ordered In0.75Al0.25Sb (P4/mmm, no. 123)
functional: PET-MAD-S 1.6 (machine-learned potential)
mean atomic volume: 27 Å³ per atom

KBiSTe (R3m, no. 160)
functional: HSE06
calculated smallest valence-to-conduction band gap at the same k-point: 2.074 eV

Na2MgHgF6 (R3, no. 146), R3 order with 77% unlike pairs
functional: PBEsol
total energy with respect to the R3 configuration with 100% unlike-atom pairs: -1.543 meV atom⁻¹

PtNi4 (I4/m, no. 87), +1.6% biaxial strain in the (001) plane
functional: MEAM (force field)
ΔE vs. the undeformed cell: 4.778 meV atom⁻¹
⟨σ∥⟩ (tension positive): 4.128 GPa